{"compound": "amorphous HfO₂ surface bearing 6.7 OH groups per nm²", "system": "(cyclopentadienyl)tris(dimethylamido)hafnium adsorbed on a full inhibitor layer of 1,2,4-triazole (bound by triazole + OH* → C2H2N3* + H2O; 4.2 per nm²), less one molecule per cell,, in-plane cell area 1.19 nm²", "method": "ωB97M-V//r2SCAN+rVV10", "remark": "not checked against measurements; one patch of a glass that a learned potential made", "non-dissociative adsorption energy (negative if bound) [eV]": -1.10}
{"compound": "amorphous SiO₂ surface bearing 4.1 OH groups per nm²", "system": "reaction O-H* + HfCl4 → O-HfCl3* + HCl at a full inhibitor layer of (tert-butyl)(dimethylamino)dimethylsilane (bound by SiMe2(tBu)(NMe2) + H* → SiC6H15* + C2H7N; 2.1 per nm²), less one molecule per cell,, in-plane cell area 1.45 nm²", "method": "r2SCAN+rVV10", "remark": "one patch of a glass that a learned potential made; the slab has a lower form", "dTS(H–Cl), reacting atoms [angstrom]": 1.37, "dTS(Hf–O), reacting atoms [angstrom]": 2.06, "dTS(O–H), reacting atoms [angstrom]": 1.50, "dTS(Hf–Cl), reacting atoms [angstrom]": 2.81}
{"compound": "clean W(110) surface", "system": "reaction [C2H3O2]* + MoO2(acac)2 → acac* + [C2H3O2]MoO2(acac)* (MoO2(acac)2 = bis(acetylacetonato)dioxomolybdenum) at a full inhibitor layer of acetic acid (bound by AcOH → C2H3O2* + ½ H2; 7.4 per nm²), less one molecule per cell,, 1.48 nm² periodic slab, gas held at 10 Pa", "method": "transition-state theory on optB88-vdW//r2SCAN+rVV10", "remark": "not checked against measurements; from a constrained structure, not a true saddle; its electronic state is in doubt; with estimated vibrations", "decadic logarithm of the rate coefficient in s⁻¹ for reaction out of the adsorbed state at 250 °C": -51.8}
{"compound": "TiN(100) (clean surface)", "system": "reaction Mo(CO)6 → Mo(CO)5* + CO* at a full inhibitor layer of acetylacetone (enol) (bound by Hacac → C5H7O2* + ½ H2; 3.4 per nm²), 1.78 nm² periodic slab, gas held at 10 Pa", "method": "transition-state theory on optB88-vdW//r2SCAN+rVV10", "remark": "not checked against measurements; with estimated vibrations", "log10(k_rev/s⁻¹) at 250 °C": 11.8}
{"compound": "bare Cu(111)", "system": "reaction [C4H9S]* + Ru(EtCp)(NC4H4) → EtCp* + [C4H9S]Ru(NC4H4) (Ru(EtCp)(NC4H4) = (ethylcyclopentadienyl)(pyrrolyl)ruthenium) at a full inhibitor layer of butanethiol (bound by BuSH → C4H9S* + ½ H2; 6.1 per nm²), 1.48 nm² cell", "method": "optB88-vdW//r2SCAN+rVV10", "remark": "not checked against measurements; a structure isn't fully relaxed; a surface atom is drawn up, over an unknown barrier; an inhibitor lifts off the surface, over an unknown barrier; from a constrained structure, not a true saddle", "transition-state energy referenced to the reactants at infinite separation [eV]": 3.60, "activation barrier from the adsorbed state [eV]": 4.16}
{"compound": "bare Ru(0001)", "system": "tetrakis(dimethylamido)hafnium adsorbed on a full inhibitor layer of phenol (bound by phenol → C6H5O* + ½ H2; 2.5 per nm²), 1.57 nm² cell", "method": "r2SCAN+rVV10", "closest-contact distance r_min from adsorbate H to inhibitor H [angstrom]": 2.02, "precursor Hf height above the top non-hydrogen atom of the undisturbed layer [angstrom]": 4.1, "net molecular charge in the adsorbed state (Bader partitioning) [e]": 0.03}